First-principles data

| compound | case | functional | remark | Al-C distance in the transition state (breaking bond) [Å] | magnitude of the transition state's imaginary frequency (rigid slab) [cm-1] | net Bader charge on the adsorbate in the transition state [e] | zero-point correction to the forward barrier [eV] |
|---|---|---|---|---|---|---|---|
| reaction Al(C2H5)3* → Al(C2H5)2* + C2H5* on Al/Ni-terminated NiAl(110) precovered with 6.4 Cl per nm² | surface cell area 0.94 nm² | rev-vdW-DF2 | the layer rearranges into a higher form than its reference, and a lower one may exist; the search may have missed a lower arrangement of the layer | 2.54 | 13 | -0.02 | 0.03 |
| Al(CH3)2Cl2* dissociation to Al(CH3)Cl2* + CH3* on RuAl(100)-Al | - | rev-vdW-DF2 | - | 3.68 | 194 | -1.21 | -0.05 |